formula; symmetry; system; functional; result
orthorhombic Ta3Nb3Si4 (tantalum niobium silicide); Amm2, orthorhombic; -0.8% biaxial strain in the (001) plane; PBE; "lattice parameter a 3.492 angstrom; b 9.454 angstrom; c-axis lattice parameter 9.572 angstrom; ρ_calc 9.814 g/cm³; mean nearest-neighbour (NN) spacing 2.541 angstrom; minimum first-shell coordination distance d_min of Ta 2.586 angstrom"
trigonal intermetallic FePtNi; P3m1, trigonal; -2% biaxial strain in the (0001) plane; PBEsol; "lattice parameter a 2.588 angstrom; c-axis lattice parameter 6.333 angstrom; ρ_calc 14.00 g/cm³; mean nearest-neighbour (NN) spacing 2.497 angstrom; minimum first-shell coordination distance d_min of Ni 2.451 angstrom; maximum first-shell Ni–neighbour separation r_max 2.664 angstrom"